Simulation summary

Formula	Symmetry	Method	Result
C₅H₅CuN₄	Pca2₁	r2SCAN+rVV10	Cu 3d orbital occupancy per atom 9.6; centre of gravity of the occupied Cu 3d states with respect to the top of the valence band -1.11 eV; C 2p orbital occupancy per atom 2.4; centre of gravity of the occupied C 2p states with respect to the top of the valence band -5.76 eV; N 2p orbital occupancy per atom 3.6; centre of gravity of the occupied N 2p states with respect to the top of the valence band -5.43 eV
Sr6Au2S	Pnnm	DFT (r2SCAN)	Au 5d orbital occupancy per atom 9.9; mean energy of the filled gold 5d states measured from the Fermi level -4.87 eV; S 3p orbital occupancy per atom 5.5; mean energy of the filled sulfur 3p states measured from the Fermi level -4.00 eV
Y3Sn4	Cmcm	DFT (r2SCAN)	Y 4d orbital occupancy per atom 2.1; mean energy of the filled yttrium 4d states measured from the Fermi level -1.94 eV; Sn 5s orbital occupancy per atom 1.4; mean energy of the filled tin 5s states measured from the Fermi level -7.38 eV; Sn 5p orbital occupancy per atom 2.9; mean energy of the filled tin 5p states measured from the Fermi level -2.46 eV
Ti₃Pd₁₂Al	P4/mmm	DFT (r2SCAN)	Ti 3d orbital occupancy per atom 2.6; mean energy of the filled titanium 3d states measured from the Fermi level -2.64 eV; Pd 4d orbital occupancy per atom 9.3; mean energy of the filled palladium 4d states measured from the Fermi level -3.19 eV; Al 3p orbital occupancy per atom 1.9; mean energy of the filled aluminum 3p states measured from the Fermi level -4.03 eV
K2Ir(IO3)6	R-3	DFT (r2SCAN)	O 2p orbital occupancy per atom 4.8; centre of gravity of the occupied O 2p states with respect to the top of the valence band -3.36 eV
FeGa₂SnO₆	P1	r2SCAN+U	Fe 3d orbital occupancy per atom 6.2; centre of gravity of the occupied Fe 3d states with respect to the top of the valence band -3.31 eV; Ga 4s orbital occupancy per atom 0.5; centre of gravity of the occupied Ga 4s states with respect to the top of the valence band -7.69 eV; Ga 4p orbital occupancy per atom 0.8; centre of gravity of the occupied Ga 4p states with respect to the top of the valence band -5.61 eV
LiNi₂TeO₆	R3	r2SCAN+U	Ni 3d orbital occupancy per atom 8.1; centre of gravity of the occupied Ni 3d states with respect to the top of the valence band -2.99 eV; Te 5s orbital occupancy per atom 0.7; centre of gravity of the occupied Te 5s states with respect to the top of the valence band -9.78 eV; Te 5p orbital occupancy per atom 1.2; centre of gravity of the occupied Te 5p states with respect to the top of the valence band -5.78 eV
IrAl₄Ge	I4₁/amd	DFT (r2SCAN)	Ge 4p orbital occupancy per atom 3.2; mean energy of the filled germanium 4p states measured from the Fermi level -3.70 eV
FrSH	I4/m	r2SCAN+rVV10	H 1s orbital occupancy per atom 0.8; centre of gravity of the occupied H 1s states with respect to the top of the valence band -6.75 eV; S 3p orbital occupancy per atom 5.0; centre of gravity of the occupied S 3p states with respect to the top of the valence band -1.12 eV
Y2Rh2Sb	Immm	DFT (r2SCAN)	Sb 5p orbital occupancy per atom 3.6; mean energy of the filled antimony 5p states measured from the Fermi level -3.73 eV
TlAgHfSe₂S	P2₁/m	r2SCAN+rVV10	Tl 6s orbital occupancy per atom 1.9; centre of gravity of the occupied Tl 6s states with respect to the top of the valence band -4.86 eV; Tl 6p orbital occupancy per atom 0.9; Ag 4d orbital occupancy per atom 9.8; centre of gravity of the occupied Ag 4d states with respect to the top of the valence band -4.38 eV; Hf 5d orbital occupancy per atom 2.7
Pd3AuBi6Sb2	R-3	r2SCAN+rVV10	Pd 4d orbital occupancy per atom 9.2; mean energy of the filled palladium 4d states measured from the Fermi level -3.59 eV; Au 5d orbital occupancy per atom 9.5; mean energy of the filled gold 5d states measured from the Fermi level -5.26 eV; Bi 6s orbital occupancy per atom 1.8; mean energy of the filled bismuth 6s states measured from the Fermi level -11.02 eV